{"compound": "Si(NH2)2F-NHSiH3 + H2O reaction in aqueous solution (Si–N cleavage, silicon nitride cluster model)", "system": "4 further explicit waters, in pure water, associative path", "method": "LC-ωPBE-D3(BJ)/SMD//B3LYP-D4", "remark": "this method missed its lab check; the change with temperature is unreliable; ωB97M-V's Si-N barriers are far below those from measured etch rates", "base-10 logarithm of the per-bond Eyring rate (s⁻¹) in neat water at 80 °C": 3.2, "base-10 logarithm of the per-bond Eyring rate (s⁻¹) in neat water at 160 °C": 3.0}
{"compound": "aqueous cleavage of the Zn-O bond of Zn(OH)(H2O)2-OGa(OH)2(H2O) (a cluster model of an oxide of In, Ga, Zn or Sn, such as IGZO or ITO) by HF with H3O⁺", "system": "3 further explicit waters, etchant at 1 mol/L, its parts already together, a path on which the metal first binds the new group", "method": "LC-ωPBE-D3(BJ)/SMD//B3LYP-D4", "remark": "this method missed its lab check; the change with temperature is unreliable; the metal has fewer neighbors than in many solids, so may react far more easily than its film; the metal may hold too few waters; ωB97M-V's barriers on metals are below measured ones; forms with a further bridge, which can be much lower, were left out", "decadic logarithm of the Eyring–Polanyi rate per bond in s⁻¹ at 80 °C with the pre-formed etchant complex at 1 mol dm⁻³": 8.8}
{"compound": "Si-Si bond cleavage in Si(SiH3)F2-SiH3 (a cluster model of silicon) by HF in aqueous solution", "system": "1 further explicit water, etchant at 1 mol/L, direct path with no adduct", "method": "LC-ωPBE-D3(BJ)/SMD//B3LYP-D4", "remark": "this method missed its lab check; the change with temperature is unreliable", "log10(k_Eyring/s⁻¹) per bond at 80 °C with 1 mol/L etchant": -7.4}
{"compound": "aqueous cleavage of the Si-Cl bond of Si(OSiH3)2(OH)-Cl (a cluster model of SiO2 with leftover Cl) by HF", "system": "3 further explicit waters, etchant at 1 mol/L, associative path", "method": "r2SCAN-D4/SMD//B3LYP-D4", "remark": "this method missed its lab check; the change with temperature is unreliable", "log10(k_Eyring/s⁻¹) per bond at 80 °C with 1 mol/L etchant": 5.3}